Computed values

We ran PBEsol on HSE06 geometries on a B–Se defect pair ($\mathrm{B_{Si}}$–$\mathrm{Se_{Si}}$) in Si (charge 0, spin 1/2, about Cs symmetry, nucleus: Si with 3 Si at 2.34 to 2.35 Å and 1 Se at 2.53 Å, with the most spin, mean of 2 alike) (remark: probably depends on the cell's size) and found that its ∫(ρ↑ − ρ↓) dV over the atom's Voronoi cell is 0.090 electrons.
When a N–Si defect pair ($\mathrm{N_{O}}$–$\mathrm{Si_{Hf}}$) in ferroelectric orthorhombic HfO$_{2}$ (charge 0, spin 1/2, on the O site with 3 Hf at a mean 2.10 Å, about C1 symmetry, nucleus: Hf with 6 O at 2.11 to 2.29 Å and 1 N at 2.29 Å, 2.29 Å from the atom with the most spin) is calculated with DFT-HSE06 (remark: this charge is never the stable one; the electron may be partly the host's own), the ∫(ρ↑ − ρ↓) dV over the atom's Voronoi cell is -0.007 electrons, the s-orbital spin population in the atom's PAW sphere is -0.001 electrons, the l = 1 component of the spin population in the atom's PAW sphere is -0.001 electrons and the d-orbital spin population in the atom's PAW sphere is -0.008 electrons.
When Ru on Si's site in 3C-SiC [F-43m] (3C polytype, charge +1, spin 1/2, about D2d symmetry, nucleus: Si with 4 C at 1.88 to 1.89 Å, 6.17 Å from the atom with the most spin, mean of 4 alike) is calculated with r2SCAN on HSE06 geometries, the ∫(ρ↑ − ρ↓) dV over the atom's Voronoi cell is 0.002 electrons.
We ran PBEsol on HSE06 geometries on Sc on Hf's site next to Ti on Hf's site in HfZrO4 [Pc] (polar orthorhombic phase, Hf and Zr in alternate (001) planes, charge 0, spin 1/2, about C1 symmetry, nucleus: Ti with 7 O at 1.86 to 2.34 Å, part of the defect, 2.16 Å from the atom with the most spin) (remark: a lower, rearranged state exists) and found that its ∫(ρ↑ − ρ↓) dV over the atom's Voronoi cell is -0.023 electrons.